Simulation summary

At the RPBE//r2SCAN+rVV10 level, the removal of one surface atom as MoF4(g) on initially bare Mo(110), after adsorbing 4.8 F per nm² (0.84 nm² cell) (remark: not checked against measurements; an upper bound) shows an E_rem, lowest value among the sites found, any ligands sourced from the surface of 5.33 eV.
At the r2SCAN+rVV10 level, a surface Ru atom (bonded to 9 Ru, and to F of the adsorbate; 1.2 Å below the adsorbate-free surface's top heavy atom; one of 3 alike) beside reacted ClF3 (split into Cl (on Ru) and 3 × F (on Ru)) on (2×2)-O_hcp/Ru(0001) at θ_O = 0.25 (coverage 0.99 per nm²) (remark: other products may be lower) shows a Ru-Ru bond length (min) of 2.57 angstrom, a largest bond length d(Ru–Ru) of 2.72 angstrom and a Ru–F(ads) bond length of 1.92 angstrom.
According to scalar-relativistic r2SCAN, an isolated pair of neutral Zr and Ru atoms (lowest electronic state found) has a relative energy E_rel of the second-lowest vs. the lowest electronic configuration found at 1.3 Å of 0.61 eV, a relative energy E_rel of the second-lowest vs. the lowest electronic configuration found at 1.4 Å of 0.60 eV, a relative energy E_rel of the second-lowest vs. the lowest electronic configuration found at 1.5 Å of 0.65 eV and a relative energy E_rel of the second-lowest vs. the lowest electronic configuration found at 1.6 Å of 0.75 eV.
According to r2SCAN ΔSCF on HSE06 geometries, a Zn atom (bonded to 3 O at 2.04 to 2.18 Å and 1 Ga at 2.41 Å; 3.4 Å from the defect's centre; 1.8 Å into the amorphous InGaZnO4 from the interface) at C on O's site with added H (charge +3; 0.3 Å into the amorphous InGaZnO4 from the interface) in a stack of Al2O3 on InGaZnO4 (both amorphous) (remark: atoms' shifts narrowly missed their lab check; one small model of the interface; includes a wider rearrangement of the stack; atoms move off their sites; a lower structure may be missing) has a ΔBE(Zn 2p) vs. the interior mean of defect-free amorphous InGaZnO4 of 0.67 eV.
According to ωB97X-D3(BJ), the gas-phase reaction Hf(CH3)2Cp2 + cyclo[NHSiH2NHSiH2] → Hf(NHSiH2NHSiH2(cyclo[CHCHCHCHCH]))(CH3)2Cp (second reactant: a molecular model of a silazane ring of two Si; surface modeled: silicon nitride) (remark: the new group bends back onto the metal, which a surface may not allow; a structure keeps a stray imaginary mode) has an entropy of reaction at 298 K and 1 bar of -162.8 J/(mol K) and a ΔZPE of reaction of 1.0 kJ/mol.
According to r2SCAN+rVV10//rev-vdW-DF2, the reaction Rh(EtCp)(chd)* + O* → Rh(cyclo[CH2CHCHCHCHCH])(EtCp)* + OH* on Rh(211) (chd: 1,3-cyclohexadiene) (remark: this method puts whole depositions too far uphill; a bond is so stretched that an adsorbate may be little more than its pieces; the slab's lower magnetic state isn't used) has a reaction energy relative to isolated adsorbed species, without coadsorbate interactions of -1.99 eV.
At the r2SCAN+rVV10 level, ethyl thiol on an unpassivated copper (100) surface (coverage 0.99 per nm², intact) shows a shortest S-Cu bond length between adsorbate and surface of 2.27 angstrom, a largest S-C bond length change, adsorbed minus free molecule of 0.012 angstrom and a largest S-H bond length change, adsorbed minus free molecule of 0.010 angstrom.
According to RPBE, an N-Si2 dangling bond near the polar Al0.25Ga0.75N/Si3N4 interfaces (3.3 Å into the amorphous Si3N4 from interface 1, the metal face, (0001), of Al0.25Ga0.75N against Si3N4, total charge 0, reaction: N-H + H′2 → N-H′ + HH′) (remark: one path at one site in one model; not checked against measurements) has an EIS − [E(neutral passivated site) + E(H2, gas)] of 0.84 eV, a transition state (TS) energy with the non-interacting neutral passivated defect and H2 gas molecule as the reference of 2.45 eV and an E_final − [E(isolated neutral passivated site) + E(H2, gas)] of 0.84 eV.
At the r2SCAN+rVV10 level, H2O adsorbed on a full inhibitor layer of trimethoxy(propyl)silane (bound by Si(nPr)(OMe)3 + H* → SiC5H13O2* + CH4O; 1.6 per nm²) on amorphous Ta2O5 with 4.7 OH/nm² (1.27 nm² cell) (remark: this method missed its lab check on layers' densities and losses; one patch of a glass that a learned potential made; the slab has a lower form) shows an adsorption energy for molecular (undissociated) adsorption, negative if favorable of -0.55 eV.
According to r2SCAN+rVV10, EtSH adsorbed on hydroxylated bixbyite In2O3(111), with 3.4 bridging OH per nm² (coverage 0.56 per nm², intact) (remark: not checked against measurements; at best metastable, as a reacted form is lower in r2SCAN+rVV10) has an adsorption energy, negative when adsorption is favourable of -0.84 eV.
According to transition-state theory on rev-vdW-DF2//r2SCAN+rVV10, the etch step (*Ge)(*GeH)(*Si)SiF + HF(g) → (*GeH)(*Si)SiF2 + *GeH (HF breaking the Si-Ge back bond) on H-terminated Si0.5Ge0.5(100)-(2×1) with one H per dimer atom (at the Si that starts bonded to F at 1.61, Si at 2.36, Ge at 2.39 and Ge at 2.46 Å, whose 2.39 Å bond breaks, 1.22 nm² cell) (remark: r2SCAN+rVV10 missed its lab check on barriers; one random arrangement of the alloy) has a log₁₀[r(1 Torr, 25 °C)/s⁻¹] for reaction from the gas phase (r per free site) of -13.4, a log₁₀[r(1 Torr, 250 °C)/s⁻¹] for reaction from the gas phase (r per free site) of -6.4, a log₁₀[r(1 Torr, 600 °C)/s⁻¹] for reaction from the gas phase (r per free site) of -2.6, a log10 of the forward rate constant (s⁻¹) at 25 °C, starting from the adsorbed reactant of -9.4, a log10 of the forward rate constant (s⁻¹) at 250 °C, starting from the adsorbed reactant of -0.1 and a log10 of the forward rate constant (s⁻¹) at 600 °C, starting from the adsorbed reactant of 4.8.
According to r2SCAN+rVV10, a surface O atom (bonded to H, Zn and Ga; donating an H bond to Br; 0.5 Å below the adsorbate-free surface's top heavy atom) beside reacted HBr (split into Br (on Ga) and H (on O)) on amorphous InGaZnO4 with 6.9 OH groups/nm² (coverage 0.86 per nm²) (remark: one small patch, and a learned potential made the glass; the surface is metastable, as it has a lower form; other products may be lower) has an O–H bond length of 0.97 angstrom, an O–Zn bond length of 1.91 angstrom, an O–Ga bond length of 1.94 angstrom and a r(H···Br) as hydrogen-bond donor of 2.47 angstrom.
According to HSE06 hybrid DFT, Ti on Mo's site beside a vacancy of Te in free-standing monolayer 2H-MoTe2 (remark: such sites, shapes and spins missed their lab check) has a nearest-neighbour Ti–Te distance in charge state -2 of 2.68 angstrom and a Bader partial charge on the Ti atom, cell charge -2 of 1.42 e.
According to PBE0-D3(BJ)//ωB97X-D3(BJ), the gas-phase ion-pair formation e⁻ + AgMe → Ag⁺ + CH3⁻ + e⁻ (remark: not checked against measurements) has a thermodynamic threshold (T = 0 K) of 9.43 eV.
According to rev-vdW-DF2, CO adsorbed on Al/Ni-terminated NiAl(110) precovered with 8.5 CO per nm² (0.94 nm² cell) (remark: this method missed its lab check on clean surfaces) has a surface binding energy of the adsorbate, Eb (negative if bound) of -0.35 eV and a coverage-induced change in adsorption energy from the clean surface (positive if weaker) of 0.93 eV.
At the r2SCAN with a full core hole level, an O atom (neighbours Zn at 1.87 Å (which has 4 O), Zn at 1.92 Å (4 O), In at 2.12 Å (5 O); 3.22 Å from the defect) at an O vacancy (charge +2; the missing O was bonded to 1 In, 1 Ga and 2 Zn; nearest metals Zn at 2.4 Å, Zn at 2.4 Å, Ga at 2.6 Å, Zn at 3.3 Å and Ga at 3.4 Å) in amorphous 1:1:2 indium-gallium-zinc oxide (1 eV broadening, energy scale calibrated to ZnO's measured peak) (remark: not checked against measurements; a learned potential made the glass; includes a lasting rearrangement of the glass) shows a maximum cross-section σ_max of the 1st of 3 O K-edge absorption peaks of 0.81 Mb, a σ_abs at O K-edge peak 2 of 3 of 0.80 Mb and a σ_abs at the 3rd of 3 O K-edge peaks of 0.67 Mb.
According to rev-vdW-DF2, the reaction Nb(CH3O)5(g) + 2 SiH2Cl2(g) → NbSi2(s) + 5 HCHO(g) + 5/2 H2(g) + 4 HCl(g) (remark: this method missed its lab check, putting depositions too far uphill) has a reaction energy from total electronic energies of 10.31 eV, a reaction free energy ΔG(T = 200 °C, pi = 1 bar for each gas) of 3.97 eV, a reaction free energy ΔG(T = 300 °C, pi = 1 bar for each gas) of 2.87 eV and a reaction free energy ΔG(T = 400 °C, pi = 1 bar for each gas) of 1.78 eV.
At the PBE0-D3(BJ) on r2SCAN+rVV10 geometries level, the reaction Si-O + HCl → Si-Cl + H-O of one molecule with one Si-O bond in organosilica glass (SiCOH) with equimolar CH3 and Si (model composition Si22C22O33H66) (at one 1.64 Å bond picked for a low transition state, with the attacked Si bonded to O at 1.62, O at 1.64, O at 1.65 and C at 1.84 Å, and the leaving O to 2 Si at an angle of 127° to the bond) (remark: the glass is a bond-switching model) shows a calculated zone-center band gap of the bare supercell before adding the molecule of 7.60 eV, a calculated zone-centre energy gap of the cell before the neighbouring molecule reacts of 7.74 eV, a calculated Eg(Γ) at the transition state of 7.67 eV and a calculated product-state energy gap of the cell at the Gamma point of 7.53 eV.
According to transition-state theory on HSE06-D3(BJ)//r2SCAN+rVV10, a full inhibitor layer of octylphosphonic acid (bound by OctPO3H2 → OctPO3H2*) on amorphous Al2O3 with 7.2 OH/nm² (1.11 nm² cell, 4.5 molecules per nm²) (remark: r2SCAN+rVV10 missed its lab check on layers' densities and losses; one patch of a glass that a learned potential made; some protons have moved; the slab has a lower form) has a log10(k_des/s⁻¹) for molecular desorption at 150 °C of 0.3, a log10(k_des/s⁻¹) for molecular desorption at 250 °C of 4.6, a log10(k_des/s⁻¹) for molecular desorption at 350 °C of 7.5 and a log10(k_des/s⁻¹) for molecular desorption at 450 °C of 9.6.
At the DLPNO-CCSD(T)/CBS//B3LYP-D4 plus ωB97M-V/SMD solvation level, silicon–hydrogen bond cleavage by the OH⁻ ion in water for silicon modeled as a Si(SiH3)2F-H cluster (3 further explicit waters, etchant at 1 mol/L, associative path) (remark: this method missed its lab check; in ωB97M-V/SMD it lies below a neighboring minimum, so is no barrier from that side) shows a ΔG(separated reactants → TS1) for Si-O formation with 2 H transfers at 25 °C of 39.3 kJ/mol.
According to DD-PBE0 on r2SCAN geometries, amorphous Si2N2O with one added Mg atom (charge +2, Fermi level at mid-gap, mean over cells' lowest sites) (remark: not checked against measurements; a learned potential made the glass; the guest binds to a flaw of the glass in some cells) has an incorporation energy relative to an isolated Mg atom of -1.86 eV.
At the r2SCAN+rVV10 level, a free-standing (011) film of 8 cation layers cut from antipolar orthorhombic (Pbca) HfO2 (indexed on a 10.0 × 5.2 × 5.0 Å cell, bare) (remark: not checked against measurements; the k-mesh can miss a band edge) shows an ionisation potential averaged over the two faces of 6.70 eV, a χ (mean of both faces) of 2.13 eV and a calculated band gap (counting any surface states) of 4.57 eV.
According to LAK on r2SCAN geometries, an In atom (bonded to 5 O; to 6 O without the defect; 2.46 Å from the defect) at an O vacancy (charge +2; the missing O was bonded to 2 In and 1 Ga; nearest metals Ga at 1.8 Å, In at 2.5 Å, In at 2.6 Å, In at 2.9 Å and In at 3.4 Å) in amorphous indium gallium oxide with an atomic In:Ga ratio of 2:1 (remark: such values missed their lab check, which had only other elements; a learned potential made the glass; includes a lasting rearrangement of the glass; the sign means little, as η is near 1) has a C_Q (e²qQ/h) of ¹¹⁵In of -256 MHz.
According to one-shot HSE06 on r2SCAN+rVV10 orbitals and geometries, a free-standing fluorite (Fm-3m) CeO2(110) slab with 8 cation layers (with 6 H2O taken up on each face per 42 Å² cell) (remark: not checked against measurements) has an energy relative to the bulk cubic (fluorite, Fm-3m) phase and free H2O at 0 K of -173.2 meV per cation.
At the r2SCAN+rVV10 level, the reaction Si-N + CH3OH → Si-OCH3 + H-N of one molecule with one Si-N bond in a-SiN:H with 20 at.% H (Si44N62H26 model) (at one 1.76 Å bond picked as typical, with the attacked Si bonded to 4 N, and the leaving N to 3 Si at angles of 120° and 122° to the bond) (remark: the glass is a bond-switching model; the attacked bond doesn't fully break; includes a lasting rearrangement of the glass) shows a zero-point energy correction to the reaction energy (relative to the free gas and the empty glass) of 0.14 eV.
According to HSE06 hybrid DFT, the La_B defect in cubic BAs (space group F-43m) has a nearest-neighbour La–As distance, charge state +1 of 2.60 angstrom, a displacement of La from the lattice site in charge state +1 of 0.93 angstrom, a nearest-neighbour La–As distance, charge state 0 of 2.65 angstrom and a displacement of La from the lattice site in charge state 0 of 0.92 angstrom.
At the rev-vdW-DF2 level, SiH3Br* on Si-terminated Mo3Si(110) (remark: some starts fell apart, so it may be short-lived) shows an adsorption-induced change in zero-point energy of 0.01 eV, a q_Bader(ads) of -0.44 e, a ΔΦ_ads at an area of 1.35 nm² per adsorbate of 0.18 eV and a wavenumber of the stiffest harmonic adsorbate mode of 2136 cm^-1.
According to RPBE at r2SCAN's lattice, interstitial H in cubic Y2O3 (space group Ia-3) (charge -1, C3 symmetry) has an average H–Y bond length over 4 bonds to the defect H of 2.304 angstrom.
At the rev-vdW-DF2//r2SCAN+rVV10 level, the reaction Ru(tmm)(CO)3 → C7H5O3Ru* + H* (by C-H scission; Ru(tmm)(CO)3 = tricarbonyl(trimethylenemethane)ruthenium) at a full inhibitor layer of butanethiol (bound by BuSH → C4H9S* + ½ H2; 6.1 per nm²) on bare Co(0001) slab (1.47 nm² cell) (remark: not checked against measurements; the inhibitors move aside, over an unknown barrier; the top may be a constrained point on the way into the layer) shows a transition-state energy relative to the separated reactants of 6.71 eV and a transition-state energy difference between the inhibited and uninhibited surfaces (inhibited − uninhibited, each at its best site) of 8.89 eV.
At the DFT (PBEsol) level, the oxygen monovacancy in a TiN(111)/Hf0.5Zr0.5O2 (orthorhombic)/TiN(111) trilayer containing 5.6 surplus O atoms per nm² (1.3 Å from the electrode's outer plane at interface 2, at a site bonded to 3 Ti + 1 Zr, 6.3×10¹³ per cm²) (remark: one site in one model; the oxide holds a little charge at the Fermi level; only its sign was checked against measurements) shows a ΔΦB,n (> 0 when the effective work function increases) of 0.01 eV.
At the r2SCAN+rVV10 level, one CH4 molecule in amorphous SiOCN with 11% H (modelled as Si40O40N18C10H14) (at one cell's lowest site, centred 2.6 Å from the nearest atom of the undisturbed glass, closest contact H to H 2.35 Å) (remark: not checked against measurements; the glass is a bond-switching model) shows an energy of solution from the gas phase (negative if energetically favourable) of -0.37 eV and a zero-point energy correction to the solution energy of 0.04 eV.
According to LAK on r2SCAN geometries, an O atom (bonded to 1 In, 2 Ga and 1 Zn; 3.71 Å from the defect) at interstitial H (charge +1; as a hydroxyl; nearest metals Zn at 2.3 Å, Ga at 2.5 Å, Zn at 2.5 Å, In at 2.6 Å and Zn at 2.9 Å) in amorphous In-Ga-Zn oxide (In:Ga:Zn = 1:1:4) (remark: such values missed their lab check; a learned potential made the glass; includes a lasting rearrangement of the glass) has an oxygen-17 quadrupolar coupling C_Q of 1.37 MHz.